DFT results

DFT-PBEsol run on TaSe4 [P4/mcc] finished: ρ = 7.50 g/cm3, energy relative to the most stable decomposition products = 12 meV/atom, DOS at EF = 0.25 per eV per atom
DFT-r2SCAN run on Pt15AgB16 [Cm] finished: modulus of elasticity in shear = 69 GPa, tensile modulus = 186 GPa
DFT-r2SCAN run on Bi4Pt4CaBa2 [Immm] finished: cell volume per atom = 28.3 Å^3/atom
DFT-r2SCAN run on Zr2HfUN4 [R3m] finished: ρ = 10.82 g/cm3, energy relative to the most stable decomposition products = 17 meV/atom, cohesion energy = 7.16 eV atom⁻¹, DOS at EF = 0.39 per eV per atom
r2SCAN+rVV10 run on CdSiN2 (110) [I-42d] finished: surface energy σ = 2.23 J m-2
HSE06, as a correction to r2SCAN+rVV10 run on WLa6O12 (0001) [R-3] finished: ionisation energy calculated with HSE06 = 6.42 eV, EA (HSE06, most stable surface) = 1.86 eV
DFT-HSE06 run on ZnBaB2O5 [C2] finished: magnetic moment per atom = 0.00 μB/atom
r2SCAN+rVV10 run on Pd3Se4 (210) [Fd-3m] finished: surface energy σ = 0.80 J m-2
DFT-r2SCAN run on GdRb3Br6 [C2] (remark: the magnetic order is undecided) finished: magnetic moment per atom = 0.70 μB/atom
DFT-r2SCAN run on SnPtTe [P213] finished: magnetic moment per atom = 0.00 μB/atom
DFT-r2SCAN run on Ag16Al15AsTe8Se24 [P1] finished: modulus of elasticity in shear = 15 GPa, tensile modulus = 42 GPa
DFT-r2SCAN run on Nb4PdCo2S12 (20-1) [C2/m], nonmagnetic calculation finished: E_vac − EF = 5.98 eV
DFT-r2SCAN run on Ca2Pt7HgP3 [I-4m2] finished: ρ = 12.92 g/cm3, energy relative to the most stable decomposition products = 14 meV/atom, cohesion energy = 5.04 eV atom⁻¹, DOS at EF = 0.33 per eV per atom
DFT-r2SCAN run on BaCaSn2 [Pmmn] finished: formation energy = -0.78 eV atom⁻¹
DFT-r2SCAN run on RuNd2LiO6 [P21/c] finished: formation energy = -2.67 eV atom⁻¹
r2SCAN+U run on hexagonal NiSrO3 finished: ρ = 5.44 g/cm3, energy relative to the most stable decomposition products = 17 meV/atom
DFT-HSE06 run on Nb6Mn3O11 [P-3m1] finished: computed smallest direct gap = 1.63 eV, computed fundamental gap including spin–orbit effects = 1.22 eV
RPBE run on Zn11La (210) [I41/amd] finished: non-dissociative CO2 adsorption energy with the RPBE functional = -0.30 eV
BEEF-vdW, on RPBE's structures run on Ni3Fe5 (104) [P4/mmm], slab: large finished: adsorption energy ΔE_O calculated with the BEEF-vdW functional = -0.89 eV
DFT-r2SCAN run on Ag5Zn8 [I-43m], (100) surface finished: surface energy σ = 1.07 J m-2
QSGW with the vertex run on AlYN2 [Pmc21] finished: quasiparticle band gap from QSGW including vertex corrections = 3.37 eV, Eg^dir (QSGW + vertex) = 3.96 eV
r2SCAN+rVV10 run on Na5YO4 [Pmmn], (101) surface finished: ionization potential (semilocal DFT) = 3.83 eV, electron affinity χ from a semilocal functional = 0.94 eV
r2SCAN+rVV10 run on Cu2ZnGeTe4 [I-4], neutral Te vacancy finished: M_tot(with vacancy) − M_tot(pristine) = 0.00 μ_B
r2SCAN+D4 run on ScTe2S [Cmcm] finished: formation energy = -0.96 eV atom⁻¹